[PBEsol on HSE06 geometries] C (Fd-3m), Hg on C's site, charge +1, spin 3/2, about Td symmetry, nucleus: C with 3 C at 1.49 Å and 1 Hg at 1.94 Å, with the most spin, mean of 4 alike: ¹³C isotropic hyperfine parameter a_iso = 9.84 MHz, dipolar part of the ¹³C hyperfine interaction, (A∥ − A_iso)/2 = 14.4 MHz, local spin population from Voronoi analysis = 0.365 electrons
[DD-PBE0 on HSE06 geometries] 4H-SiC (P63mc), S on C's site next to S on C's site, 4H polytype, charge +1, spin 1/2, on the hexagonal site of C and the quasi-cubic site of C, about Cs symmetry, nucleus: C with 4 Si at 1.88 to 1.89 Å, 3.56 Å from the atom with the most spin, mean of 2 alike: ¹³C isotropic hyperfine parameter a_iso = 27.5 MHz, dipolar part of the ¹³C hyperfine interaction, (A∥ − A_iso)/2 = 0.23 MHz, local spin population from Voronoi analysis = 0.005 electrons